DFT results

Sn2TeSe6, neutral antisite Se on the Sn sublattice (Se_Sn) in a sheet, 27-atom supercell, referenced to the pure elements / r²SCAN+D3(BJ) / E_f: 2.06 eV
CaZnS2 (Pmmn) / MACE-MPA-0 (machine-learned potential) / max. Γ phonon freq. (computed cell): 285.5 cm⁻¹
(110)-oriented CoNi2Cu2Al5 surface (P4mm), 8.2 Å thick film / HSE (remark: doubtful) / vacuum work function: 4.72 eV
pyrite-type PdN2 (Pa-3), substitutional Sb on the Pd site (Sb_Pd), 1 out of 8 / r²SCAN (remark: doubtful: the k-mesh, or the interpolation on it, may be too coarse) / a-axis lattice constant: 4.958 Å / average bond length at the dopant site (6 nearest neighbors): 2.219 Å / lattice volume change on a per-atom basis: -5.364 %
InGaAlTe4 (I-4) / PET-OMAD-S (machine-learned potential) / ΔHf: -0.25 eV/atom
Hf4Zr2GaBi2 (Amm2) / r²SCAN / calculated band gap: 0.00 eV
TiTa5Al2C4 (P3m1), Hf substituting for Ti, 1 in 4 / r²SCAN / electronic density of states near the Fermi level (within about 0.4 eV): 0.273 states/eV per atom
HfTi2Fe3Ir3Ga3 (Imm2) / r²SCAN / ΔHf: -0.57 eV/atom
Na2AgI3 (C2/m) / MACE-MPA-0 (machine-learned potential) / B0: 18 GPa
TaW3SSe7 (Cm), neutral vacant Se site (Va_Se) (site 3 of 7), 24-atom supercell / r²SCAN+D3(BJ) / electronic density of states near the Fermi level (within about 0.4 eV): 0.125 states/eV per atom
K2NaFeO3 (Cmme), substitutional S on the O site (S_O) (next to 1 Fe), 1 out of 12 / HSE / calculated largest spacing between adjacent energy levels near the Fermi level: 3.869 eV / calculated HOMO-LUMO gap: 3.869 eV / net μ_spin per cell: 0.000 μB / maximum atom-resolved spin moment: 3.871 μB
CuAuAgZn4 (P2/m) / GGA-PBEsol / electronic density of states near the Fermi level (within about 0.4 eV): 0.250 states/eV per atom
BaMnAlIn2 (P4/mmm) / r²SCAN / B0: 64 GPa
(100)-oriented HfNb2B4 surface (Immm), 7.9 Å thick film / rMS-RPBEl (remark: doubtful: it includes the strain energy of another functional's geometry) / specific surface energy: 3.35 J m-2
Ti2PtAl3 (P63/mmc) / GGA-PBEsol / B0: 146 GPa
fergusonite LaNbO4 (C2/c), P substituting for O (site 2 of 2), 1 in 16 / r²SCAN / net μ_spin per cell: 1 μB / maximum atom-resolved spin moment: 0.304 μB
LaCoNi (P-6m2), neutral N at an interstitial site (N_i), 24-atom supercell / r²SCAN (remark: doubtful: the average over energy may be far from the value at the Fermi level itself, and can even change the other way) / electronic density of states near the Fermi level (within about 0.4 eV): 0.870 states/eV per atom
In3Ga2Al3As8 (Cm), neutral In vacancy (site 2 of 3), 48-atom cell, from the pure elements / r²SCAN+D3(BJ)-ATM (remark: doubtful) / E_f: 3.60 eV
ordered Mg0.8Hg0.2Se0.2Te0.8 (I-4) / PET-OMat-S+D3(BJ) (machine-learned potential) / B0: 40 GPa
LaYNiCu (Amm2) / r²SCAN / electronic density of states near the Fermi level (within about 0.4 eV): 0.795 states/eV per atom
ordered Hg0.375Zn0.625S0.625Se0.375 (P3m1), neutral vacant Hg site (Va_Hg) (site 3 of 3), 48-atom supercell / r²SCANh (remark: doubtful: the k-mesh, or the interpolation on it, may be too coarse) / calculated largest spacing between adjacent energy levels near the Fermi level: 0.424 eV / net μ_spin per cell: 0.000 μB / maximum atom-resolved spin moment: 0.113 μB
(10-10)-oriented Mg3Y2Au4 surface (P-3m1), 8.2 Å thick film / HSE (remark: doubtful: the cells may differ in a second way, such as a distortion that only some of them made, so their differences needn't come from the stated change) / vacuum work function: 3.41 eV
double perovskite Sr2CoNbO6 (Fm-3m), substitutional Zn on the Co site (Zn_Co), 1 out of 4 / r²SCAN (remark: doubtful: the cells may be in different spin or electronic states, so their differences needn't come from the stated change) / energy of substitution: 2.46 eV
Mn2CuAs2O8 (P-1) / PET-OMat-S (machine-learned potential) (remark: without LO-TO splitting) / top zone-centre optical mode: 818 cm⁻¹
RbScO2, (110) film, about 10 Å thick, orientation given in the ordered crystal's axes, with potassium in place of the outermost rubidium / GGA-PBEsol / electron affinity χ: 1.61 eV
Ag8Cu (P-1) / EAM (force field) / softest optical mode frequency at q = 0 (negative if unstable): 67.98 cm⁻¹
SrCu3 (C2/m), substitutional Ca on the Sr site (Ca_Sr) (20-fold site), 1 out of 9 / r²SCAN / electronic density of states near the Fermi level (within about 0.4 eV): 0.426 states/eV per atom
Sr3NbAl2O9 (P-3m1) / r²SCAN / a-axis lattice constant: 5.456 Å / c-axis length: 6.716 Å
(10-11)-oriented V5Co8 surface (R-3m), 3.9 Å thick film / r²SCAN (remark: doubtful) / electronic density of states near the Fermi level (within about 0.2 eV): 0.892 states/eV per atom / near-EF spin polarization: -13.20 % / maximum atom-resolved spin moment: 1.874 μB
LaBiO2Se (P2_1/m) / HSE / closest atom–atom distance: 2.259 Å
Sc2SbTe (R3m), (11-20) surface, 8.1 Å film / HSEsol / vacuum work function: 3.75 eV
LaAu3As2 (P-1), Ba substituting for La, 1 in 4 / r²SCAN / electronic density of states near the Fermi level (within about 0.4 eV): 0.226 states/eV per atom